Relaxed structures from a DFT study of PtAl2 (Fm-3m); fluorite-type structure, in uniaxial strain normal to (110)

They can include metastable forms, forms that only their symmetry keeps from distorting, and reference structures, such as a clean host or a free molecule. Many lattices were held, and may come from another functional.

The crystal (PtAl2), relaxed in r2SCAN with its uniaxial tensile strain held at 1.2% and no other strain:
{"group": "Immm", "cell": {"a": 4.171, "b": 4.221, "c": 5.899}, "sites": [["Al", "4j", 0, 0.5, 0.2483], ["Pt", "2a", 0, 0, 0]]}

The crystal (PtAl2), relaxed in r2SCAN with its uniaxial tensile strain held at 3% and no other strain:
{"group": "Immm", "cell": {"a": 4.171, "b": 4.296, "c": 5.899}, "sites": [["Al", "4j", 0, 0.5, 0.2461], ["Pt", "2a", 0, 0, 0]]}

The crystal (PtAl2), relaxed in r2SCAN with its uniaxial tensile strain held at 6% and no other strain:
{"group": "Immm", "cell": {"a": 4.171, "b": 4.421, "c": 5.899}, "sites": [["Al", "4j", 0, 0.5, 0.2431], ["Pt", "2a", 0, 0, 0]]}

The crystal (PtAl2), relaxed in r2SCAN with its uniaxial tensile strain held at 9% and no other strain:
{"group": "Immm", "cell": {"a": 4.171, "b": 4.547, "c": 5.899}, "sites": [["Al", "4j", 0, 0.5, 0.2411], ["Pt", "2a", 0, 0, 0]]}

The crystal (PtAl2), relaxed in r2SCAN with its uniaxial tensile strain held at 12% and no other strain:
{"group": "Immm", "cell": {"a": 4.171, "b": 4.672, "c": 5.899}, "sites": [["Al", "4j", 0, 0.5, 0.2402], ["Pt", "2a", 0, 0, 0]]}

The crystal (PtAl2), relaxed in r2SCAN with its uniaxial tensile strain held at 15% and no other strain:
{"group": "Immm", "cell": {"a": 4.171, "b": 4.797, "c": 5.899}, "sites": [["Al", "4j", 0, 0.5, 0.2393], ["Pt", "2a", 0, 0, 0]]}

The crystal (PtAl2), relaxed in r2SCAN with its uniaxial tensile strain held at 18% and no other strain:
{"group": "Immm", "cell": {"a": 4.171, "b": 4.922, "c": 5.899}, "sites": [["Al", "4j", 0, 0.5, 0.2395], ["Pt", "2a", 0, 0, 0]]}

The crystal (PtAl2), relaxed in r2SCAN with its uniaxial tensile strain held at 21% and no other strain:
{"group": "Immm", "cell": {"a": 4.171, "b": 5.047, "c": 5.899}, "sites": [["Al", "4j", 0, 0.5, 0.2404], ["Pt", "2a", 0, 0, 0]]}

The crystal (PtAl2), relaxed in r2SCAN with its uniaxial tensile strain held at 27% and no other strain:
{"group": "Immm", "cell": {"a": 4.171, "b": 5.297, "c": 5.899}, "sites": [["Al", "4j", 0, 0.5, 0.2433], ["Pt", "2a", 0, 0, 0]]}

The crystal (PtAl2), relaxed in r2SCAN with its uniaxial tensile strain held at 24% and no other strain:
{"group": "Immm", "cell": {"a": 4.171, "b": 5.172, "c": 5.899}, "sites": [["Al", "4j", 0, 0.5, 0.2422], ["Pt", "2a", 0, 0, 0]]}

The crystal (PtAl2), relaxed in PBEsol with its uniaxial tensile strain held at 1.2% and no other strain:
{"group": "Immm", "cell": {"a": 4.169, "b": 4.219, "c": 5.896}, "sites": [["Al", "4j", 0, 0.5, 0.2483], ["Pt", "2a", 0, 0, 0]]}

The crystal (PtAl2), relaxed in PBEsol with its uniaxial tensile strain held at 3% and no other strain:
{"group": "Immm", "cell": {"a": 4.169, "b": 4.294, "c": 5.896}, "sites": [["Al", "4j", 0, 0.5, 0.246], ["Pt", "2a", 0, 0, 0]]}

The crystal (PtAl2), relaxed in PBEsol with its uniaxial tensile strain held at 6% and no other strain:
{"group": "Immm", "cell": {"a": 4.169, "b": 4.419, "c": 5.896}, "sites": [["Al", "4j", 0, 0.5, 0.2429], ["Pt", "2a", 0, 0, 0]]}

The crystal (PtAl2), relaxed in PBEsol with its uniaxial tensile strain held at 9% and no other strain:
{"group": "Immm", "cell": {"a": 4.169, "b": 4.544, "c": 5.896}, "sites": [["Al", "4j", 0, 0.5, 0.2409], ["Pt", "2a", 0, 0, 0]]}

The crystal (PtAl2), relaxed in PBEsol with its uniaxial tensile strain held at 12% and no other strain:
{"group": "Immm", "cell": {"a": 4.169, "b": 4.67, "c": 5.896}, "sites": [["Al", "4j", 0, 0.5, 0.2399], ["Pt", "2a", 0, 0, 0]]}

The crystal (PtAl2), relaxed in PBEsol with its uniaxial tensile strain held at 15% and no other strain:
{"group": "Immm", "cell": {"a": 4.169, "b": 4.795, "c": 5.896}, "sites": [["Al", "4j", 0, 0.5, 0.2389], ["Pt", "2a", 0, 0, 0]]}

The crystal (PtAl2), relaxed in PBEsol with its uniaxial tensile strain held at 18% and no other strain:
{"group": "Immm", "cell": {"a": 4.169, "b": 4.92, "c": 5.896}, "sites": [["Al", "4j", 0, 0.5, 0.2391], ["Pt", "2a", 0, 0, 0]]}

The crystal (PtAl2), relaxed in PBEsol with its uniaxial tensile strain held at 21% and no other strain:
{"group": "Immm", "cell": {"a": 4.169, "b": 5.045, "c": 5.896}, "sites": [["Al", "4j", 0, 0.5, 0.24], ["Pt", "2a", 0, 0, 0]]}

The crystal (PtAl2), relaxed in PBEsol with its uniaxial tensile strain held at 24% and no other strain:
{"group": "Immm", "cell": {"a": 4.169, "b": 5.17, "c": 5.896}, "sites": [["Al", "4j", 0, 0.5, 0.2411], ["Pt", "2a", 0, 0, 0]]}

The crystal (PtAl2), relaxed in PBEsol with its uniaxial tensile strain held at 27% and no other strain:
{"group": "Immm", "cell": {"a": 4.169, "b": 5.295, "c": 5.896}, "sites": [["Al", "4j", 0, 0.5, 0.2426], ["Pt", "2a", 0, 0, 0]]}

The crystal (PtAl2), relaxed in PBEsol with its uniaxial tensile strain held at 22.44% and no other strain:
{"group": "Immm", "cell": {"a": 4.169, "b": 5.105, "c": 5.896}, "sites": [["Al", "4j", 0, 0.5, 0.2411], ["Pt", "2a", 0, 0, 0]]}

The crystal (PtAl2), relaxed in RPBE with its uniaxial tensile strain held at 1.2% and no other strain:
{"group": "Immm", "cell": {"a": 4.226, "b": 4.277, "c": 5.977}, "sites": [["Al", "4j", 0, 0.5, 0.2483], ["Pt", "2a", 0, 0, 0]]}

The crystal (PtAl2), relaxed in RPBE with its uniaxial tensile strain held at 3% and no other strain:
{"group": "Immm", "cell": {"a": 4.226, "b": 4.353, "c": 5.977}, "sites": [["Al", "4j", 0, 0.5, 0.246], ["Pt", "2a", 0, 0, 0]]}

The crystal (PtAl2), relaxed in RPBE with its uniaxial tensile strain held at 6% and no other strain:
{"group": "Immm", "cell": {"a": 4.226, "b": 4.48, "c": 5.977}, "sites": [["Al", "4j", 0, 0.5, 0.2429], ["Pt", "2a", 0, 0, 0]]}

The crystal (PtAl2), relaxed in RPBE with its uniaxial tensile strain held at 9% and no other strain:
{"group": "Immm", "cell": {"a": 4.226, "b": 4.607, "c": 5.977}, "sites": [["Al", "4j", 0, 0.5, 0.241], ["Pt", "2a", 0, 0, 0]]}

The crystal (PtAl2), relaxed in RPBE with its uniaxial tensile strain held at 12% and no other strain:
{"group": "Immm", "cell": {"a": 4.226, "b": 4.734, "c": 5.977}, "sites": [["Al", "4j", 0, 0.5, 0.24], ["Pt", "2a", 0, 0, 0]]}

The crystal (PtAl2), relaxed in RPBE with its uniaxial tensile strain held at 15% and no other strain:
{"group": "Immm", "cell": {"a": 4.226, "b": 4.86, "c": 5.977}, "sites": [["Al", "4j", 0, 0.5, 0.2391], ["Pt", "2a", 0, 0, 0]]}

The crystal (PtAl2), relaxed in RPBE with its uniaxial tensile strain held at 18% and no other strain:
{"group": "Immm", "cell": {"a": 4.226, "b": 4.987, "c": 5.977}, "sites": [["Al", "4j", 0, 0.5, 0.2393], ["Pt", "2a", 0, 0, 0]]}

The crystal (PtAl2), relaxed in RPBE with its uniaxial tensile strain held at 24% and no other strain:
{"group": "Immm", "cell": {"a": 4.226, "b": 5.241, "c": 5.977}, "sites": [["Al", "4j", 0, 0.5, 0.2414], ["Pt", "2a", 0, 0, 0]]}

The crystal (PtAl2), relaxed in RPBE with its uniaxial tensile strain held at 27% and no other strain:
{"group": "Immm", "cell": {"a": 4.226, "b": 5.368, "c": 5.977}, "sites": [["Al", "4j", 0, 0.5, 0.2428], ["Pt", "2a", 0, 0, 0]]}

The crystal (PtAl2), relaxed in RPBE with its uniaxial tensile strain held at 21% and no other strain:
{"group": "Immm", "cell": {"a": 4.226, "b": 5.114, "c": 5.977}, "sites": [["Al", "4j", 0, 0.5, 0.2409], ["Pt", "2a", 0, 0, 0]]}
